DFT results

Formula & Case & Functional & Remark & Enthalpy change of the reaction at 298 K [eV] \\
\hline
the reaction W(CO)6(g) + chd(g) → W(s) + C6H6(g) + 1/2 CHCCHCHCCH(g) + 3 CO2(g) & chd: 1,3-cyclohexadiene & ωB97M(2) with measured sublimation enthalpies & the same calculation in ωB97M-V missed its lab check & 0.55 \\
reaction Ni(Me-amd)2(g) + 3/5 Si2H6(g) → Ni(s) + 6/5 [CH3][N]1[SiH]2[N]([CH3])[C]12[CH3](g) + 4/5 C2H6(g) + 8/5 CH2NH(g) & Me-amd: N,N'-dimethylacetamidinate & ωB97M(2) with measured sublimation enthalpies & the same calculation in ωB97M-V missed its lab check & 1.01 \\